Simulation summary

crystal; space group; system; functional; result
Cs; R-3m; -; TM; "density of states within about 0.2 eV of the Fermi energy 1.318 states/eV per atom; ⟨v_F⟩ 5.225 10⁵ m/s; unscreened plasma energy averaged over polarisation directions 3.009 eV; basal-plane Drude plasma energy ħω_p 3.003 eV; Drude plasma frequency for light polarized along c 3.022 eV; orientationally averaged ρλ figure of merit 29.14 10⁻¹⁶ Ω m²"
ZrAg2Au; I4/mmm; -; HSE06; ΔE_f -0.13 eV atom⁻¹
Mg3ZnO4; Pmm2; +3% biaxial (001) strain at constant perpendicular cell length; r2SCAN; "strain energy 18.00 meV/atom; average in-plane stress (σ_xx + σ_yy)/2 (tensile > 0) 8.465 GPa"
GeSi4; I-4m2; under 1.5 GPa pressure; GFN1-xTB (tight binding); volume 22.0 Å3/atom
Hf2N2Se; P63/mmc; -; r2SCAN; "unit-cell edge length a 3.616 angstrom; unit-cell parameter c 13.18 angstrom; crystal density 10.32 g cm⁻³; mean NN distance 2.283 angstrom; minimum pair distance r_min around Hf sites 2.131 angstrom"
Pt2AgZn; P4/mmm; under 6 GPa pressure; AM05; volume 14.4 Å3/atom
cubic LuH2; -; strained +4.5% in shear between [001] and [110]; PET-OMat-S (machine-learned potential); lowest q = 0 optical phonon frequency ν_opt (minus sign if imaginary) 931.9 cm-1
VAg3; Pm-3m; in the unit cell of VPd3; PBEsol; "density of states within about 0.2 eV of the Fermi energy 0.662 states/eV per atom; ⟨v_F⟩ 3.486 10⁵ m/s; DOS spin polarization near E_F 14.94 %; largest local spin magnetic moment μ_spin 2.573 Bohr magnetons"
YRu2SiP; I4mm; in the unit cell of YFe2SiP; r²SCAN+rVV10; density of states within about 0.2 eV of the Fermi energy 0.367 states/eV per atom
Sn3Se2; I4/mmm; -; LAK; density of states within about 0.2 eV of the Fermi energy 0.314 states/eV per atom
SbSO; I4/mmm; uniaxially strained by +2% along [110]; PET-MAD-S 1.6 (machine-learned potential); lowest q = 0 optical phonon frequency ν_opt (minus sign if imaginary) -95.03 cm-1
Ba2AgCuS4; C2/m; in the unit cell of Sr2AgCuS4; r2SCAN; lowest q = 0 optical phonon frequency ν_opt (minus sign if imaginary) -63.87 cm-1
MoSn3S6Se2; C2/m; -; rev-vdW-DF2; volume 24.6 Å3/atom
In2Si2O7; C2/m; -; HSE06; calculated smallest direct gap 4.810 eV
Pd5Sn7; I4mm; -4.5% axial strain along [100] at fixed cross-section; r²SCAN+SOC; density of states within about 0.4 eV of the Fermi energy 0.327 states/eV per atom
BiRhI6; C2; uniaxially strained by -1.5% along [100]; HSE06+D3(BJ); "calculated smallest direct gap 1.992 eV; strain energy 0.709 meV/atom; tension-positive uniaxial stress -0.429 GPa"